[r2SCAN-D4//ωB97X-D3(BJ)] gas-phase dissociation Se(NHMe)(NEtMe) → Se(NEtMe) + NHMe (remark: not checked against measurements): bond dissociation energy D_0 = 1.76 eV
[LAK on r2SCAN geometries] amorphous Ga-Zn-O with Ga:Zn = 1:1, Zn atom (with a share of the trapped electrons; neighbours O at 1.89, 1.93 and 2.18 Å; nearest metal Ga at 2.40 Å; 4.86 Å from the defect) at interstitial H (charge -1; as a hydroxyl; nearest metals Zn at 2.4 Å, Ga at 2.4 Å, Zn at 2.4 Å, Zn at 2.6 Å and Ga at 3.2 Å) (remark: such values missed their lab check; a learned potential made the glass; metals trap two of the electrons; includes a lasting rearrangement of the glass): ⁶⁷Zn NMR quadrupolar coupling parameter C_Q = 28.6 MHz, EFG asymmetry parameter η = 0.39